bare Ru(0001) slab, O atom (bonded to O, and to 2 Ru of the surface) of intact adsorbed O2, coverage 0.99 per nm²; PBEsol ΔSCF on r2SCAN+rVV10 geometries (remark: not checked against measurements; at best metastable, as a reacted form is lower); core-level O 1s binding-energy shift (relative to O bonded to 2 H in gaseous H2O, after adding the adsorbate-free surface's work function): -3.40 eV
migration of the H atom deeper into IrSi at its Si-terminated (011) surface, axes b < a < c, the most weakly bound atom of an adsorbed layer of 10.2 H atoms/nm² (8 per cell), with the others left on the surface, from its most stable site up to 2.15 Å deep to that 2.15 to 4.3 Å deep, no tunneling; rev-vdW-DF2 + harmonic transition-state theory (remark: not checked against measurements; a whole plane shifted sideways, so it may depend on the slab's size); log10 of the rate constant in s⁻¹ (200 °C): 7.6; log10 of the rate constant in s⁻¹ (300 °C): 8.5; log10 of the rate constant in s⁻¹ (400 °C): 9.2
AlAs in F-43m, in tension along [110], other stresses relaxed; HSE06 on r2SCAN geometries (remark: the same calculation in r2SCAN missed its lab check); ideal tensile strength (estimated at r2SCAN's peak strain): 16.2 GPa
aqueous half-reaction [Ru(NH2OH)(H2O)5]³⁺ + e⁻ ⇌ [Ru(NH2OH)(H2O)5]²⁺, ligand, in any protonation state: hydroxylamine; ωB97M-V/C-PCM//B3LYP-D4 with no outer waters and a literature proton hydration energy (remark: the same calculation in ωB97M-V/SMD missed its lab check); standard reduction potential vs SHE: 1.68 V
H<sub>12</sub>Si<sub>108</sub> model of a-Si:H with 10% H, reaction Si-Si + H2 → Si-H + H-Si of one molecule with one Si-Si bond, at one 2.33 Å bond picked as typical, with the attacked Si bonded to 4 Si, and the leaving Si to 4 Si at angles of 89°, 111° and 134° to the bond; transition-state theory on r2SCAN+rVV10 (remark: not checked against measurements; a learned potential made the glass; other bonds change too; no tunnelling or back reaction); log10 of the prefactor in s⁻¹ (including the zero-point term, 25 °C): 10.6; log10 of the rate constant in s⁻¹ (once the molecule is beside the bond, 400 °C): -4.2; log10 of the prefactor in s⁻¹ (including the zero-point term, 400 °C): 9.9; log10 of the rate constant in s⁻¹ (once the molecule is beside the bond, 900 °C): 1.5; log10 of the prefactor in s⁻¹ (including the zero-point term, 900 °C): 9.6
monoclinic (P21/c) Hf0.5Zr0.5O2 with Gd on 6.25% of the cation sites and compensating vacancies on 1.56% of the O sites, clamped to the polar phase's (001) plane at 0% biaxial strain, in its own lowest orientation, one quasi-random Hf15Zr15Gd2O63 cell; LDA (remark: not checked against measurements); shortest edge of the pseudocubic cell: 5.015 Å; middle edge of the pseudocubic cell: 5.213 Å; longest edge of the pseudocubic cell: 5.257 Å
reaction RuO<sub>4</sub>⁺(g) → RuO<sub>3</sub>(g) + O⁺(g); ωB97M-V//ωB97X-D3(BJ) (remark: not checked against measurements; the double hybrid and the other functionals disagree; spin-contaminated); dissociation energy at 0 K: 4.98 eV
a-GaZnO (Ga:Zn = 1:1), O atom (bonded to 1 Ga and 3 Zn; 2.78 Å from the defect) at an O vacancy holding two H (charge +2; as one H on metal and a hydroxyl; the missing O was bonded to 2 Ga and 1 Zn; nearest metals Ga at 1.7 Å, Ga at 2.1 Å, Zn at 2.2 Å, Zn at 3.3 Å and Zn at 3.5 Å); HSE06 on r2SCAN geometries (remark: such values missed their lab check; a learned potential made the glass); quadrupole coupling C_Q of ¹⁷O: -2.65 MHz
a regular As-As bond near the interface of Al2O3 on As-terminated GaAs(001), 1.0 Å into the GaAs from interface 1, the upper As-terminated (001) face of GaAs against Al2O3, total charge 0, reaction: As-As + H2 → As-H + H-As; HSE06 (remark: one path at one site in one model; not checked against measurements); forward barrier: 1.50 eV; reverse barrier: 1.01 eV; reaction energy (final less initial state): 0.48 eV
pristine RuAl(110), Cl atom (in Cl3Ti; bonded to Ti, and to Ru of the surface; one of 3 alike) of reacted TiCl4 (split into Cl3Ti (on Al and Ru) and Cl (on Al and Ru)), coverage 1.00 per nm²; r2SCAN ΔSCF on r2SCAN+rVV10 geometries (remark: not checked against measurements; other products may be lower); core-level Cl 2p3/2 binding-energy shift (relative to Cl bonded to Ti in gaseous TiCl4, after adding the adsorbate-free surface's work function): -2.57 eV; initial-state part of the Cl 2p3/2 shift (relative to Cl bonded to Ti in gaseous TiCl4, after adding the adsorbate-free surface's work function): -0.23 eV; final-state (screening) part of the Cl 2p3/2 shift (relative to Cl bonded to Ti in gaseous TiCl4, after adding the adsorbate-free surface's work function): -2.34 eV
low-density amorphous structure of InGaZnO<sub>4</sub> at 4.75 grams per cubic centimetre, Zn atom (bonded to 4 O; 3.42 Å from the defect) at interstitial H (charge +1; as a hydroxyl; nearest metals Zn at 2.5 Å, Ga at 2.6 Å, Zn at 2.6 Å, In at 2.6 Å and In at 2.8 Å); LAK on r2SCAN geometries (remark: such values missed their lab check; a learned potential made the glass); quadrupole coupling C_Q of ⁶⁷Zn: 28.1 MHz
gas-phase ion-pair formation e⁻ + AlMe(SMe) → AlMe⁺ + SMe⁻ + e⁻; B2GP-PLYP-D3(BJ)//ωB97X-D3(BJ) (remark: not checked against measurements); thermochemical threshold energy at 0 K: 8.30 eV
gaseous HNEtMe, name: ethylmethylamine; binary-encounter-Bethe (BEB) theory on Hartree-Fock orbitals with an ωB97M-V threshold; peak total electron-impact ionization cross section: 10.8 Å²
Ge-Ge bond-breaking step in germanium etching by aqueous F⁻ (cluster model Ge(GeH<sub>3</sub>)F<sub>2</sub>-GeH<sub>3</sub>), 3 further explicit waters, etchant at 1 mol/L, associative path; ωB97M-V/C-PCM//B3LYP-D4 (remark: this method missed its lab check); Gibbs energy of the fourth transition state relative to the separated reactants (H transfer, 25 °C): 96.9 kJ/mol; Gibbs energy of the product complex relative to the separated reactants (25 °C): -25.1 kJ/mol
m-HfO<sub>2</sub>, phosphorus dopant on a hafnium site (P<sub>Hf</sub>), charge +1, P relaxed off the site, no free-carrier scattering, 1e20 defects/cm³; PBEsol (partly with r2SCAN force constants) + T-matrix and Boltzmann transport (remark: the same calculation in r2SCAN missed its lab check on dopants that give free carriers; the host's anharmonic force constants fit less well than usual); mean phonon-defect scattering rate from the mass change alone (1.5 THz): 0.73 ns⁻¹; mean phonon-defect scattering rate from the mass change alone (2 THz): 2.2 ns⁻¹; mean phonon-defect scattering rate from the mass change alone (3 THz): 12 ns⁻¹; mean phonon-defect scattering rate from the mass change alone (4 THz): 37 ns⁻¹; mean phonon-defect scattering rate from the mass change alone (6 THz): 51 ns⁻¹; mean phonon-defect scattering rate from the mass change alone (8 THz): 21 ns⁻¹
Si<sub>2</sub>W in I4/mmm, Ag impurity, rich limits set by the pure elements or spontaneous vacancies, ignoring other compounds; r²SCAN (remark: not checked against measurements; may not be converged with the cell's size; this route is in doubt); equilibrium activation energy of diffusion as an interstitial, from its most stable site (W-rich): 7.66 eV; equilibrium activation energy of diffusion as an interstitial, from its most stable site (Si-rich): 7.19 eV
Al<sub>2</sub>Cu in I4/mcm, boron interstitial defect (B<sub>i</sub>), most stable site, B next to 5 Al and 2 Cu; r²SCAN; shortest B-Al distance: 2.00 Å; shortest B-Cu distance: 2.34 Å; distance of B from the nearest ideal Al site: 1.42 Å
regular Si-Si bond with added 2 F near the interface of SiO2 on Si(001) (model 2), 1.9 Å into the Si from interface 1; HISS (remark: one site in one model; not checked against measurements); binding energy (positive if bound) relative to 2 free F atoms (charge +2 before and after): 9.18 eV; binding energy (positive if bound) relative to 2 free F atoms (charge 0 before and after): 9.69 eV; binding energy (positive if bound) relative to 2 free F atoms (Fermi level at the VBM of Si): 9.69 eV; binding energy (positive if bound) relative to 2 free F atoms (Fermi level at mid-gap of Si): 9.69 eV; binding energy (positive if bound) relative to 2 free F atoms (Fermi level at the CBM of Si): 9.69 eV
isolated Ne⁰–Bi⁰ atom pair, lowest electronic state found, the interaction energy over the bare nuclei's repulsion; scalar-relativistic r2SCAN (remark: not checked against measurements; lacks spin-orbit coupling, which matters here); screening function (1.5 Å apart): 0.00168; screening function (1.6 Å apart): 0.00123; screening function (1.8 Å apart): 0.000719; screening function (2 Å apart): 0.000469; screening function (2.2 Å apart): 0.000278; screening function (2.4 Å apart): 0.000163
(101) surface of α-cristobalite SiO<sub>2</sub> with 4.9 Q³ silanols/nm², band of the rock of CH3 bonded to C (mixed with the bend of CH bonded to two C and Hf; the higher in wavenumber of 2 such; 3 modes per cell) at the reacting site after the step O-H* + Hf(MeCp)2Me(OMe) → O-Hf(MeCp)2(OMe)* + CH4, 1.6 nm² cell; rev-vdW-DF2 (remark: not checked against measurements; the product may have lower forms); infrared intensity (per cell, field normal to the surface): 31 km/mol
the Zr vacancy on Si/Zr-terminated C49 ZrSi2(001), ideal cut; r²SCAN (remark: not checked against measurements; its lowest form is Si vacancy plus Si on Zr's site; a lower path may exist; a lower form of the defect may exist; may not be converged with the cell's size; this ideal face wouldn't be stable in equilibrium); magnitude of the saddle's imaginary frequency (along [100]): 2.7 THz
La in place of Hf at the 180° domain wall on (010) in polar orthorhombic (Pca21) HfO2, with the tetragonal pattern kept and the polar layers in register, charge -1, defect at (0, 0, 0) of the non-polar parent's cell, one defect per 106 Å² of wall, wall moving with oxygen staying in its cation tetrahedron; PBEsol on r2SCAN+rVV10 geometries (remark: not checked against measurements); barrier for the same area of wall without the defect: 0.463 eV
otherwise hydrogen-covered Ge<sub>0.875</sub>Sn<sub>0.125</sub>(001)-(2×1) surface, epitaxially strained to the Ge lattice parameter (−1.9%), reaction Ge2H6(g) → GeH3* + GeH3* (dissociative adsorption) at the two atoms of one dimer (bare Ge and bare Ge), 2.56 nm² cell; transition-state theory on RPBE//r2SCAN+rVV10 (remark: r2SCAN+rVV10 missed its lab check on barriers; one random arrangement of the alloy); log10 of the rate of crossing the barrier in s⁻¹ (from the gas at 1 Torr, per free site, 300 °C): -8.4; log10 of the rate of crossing the barrier in s⁻¹ (from the gas at 1 Torr, per free site, 400 °C): -7.0; log10 of the rate of crossing the barrier in s⁻¹ (from the gas at 1 Torr, per free site, 500 °C): -5.9
pristine NiSi(010) in the Pnma setting with b as the smallest lattice parameter, O atom (bonded to C, and to Si of the surface; O-C 1.36 Å, O-surface Si 1.71 Å) of intact adsorbed Mo(CO)6, coverage 0.89 per nm²; r2SCAN+rVV10 (remark: the thin slab distorts; the surface is metastable, as it has a lower form; at best metastable, as a reacted form is lower; a bond of the surface opens); height above the adsorbate-free surface's top heavy atom: 1.5 Å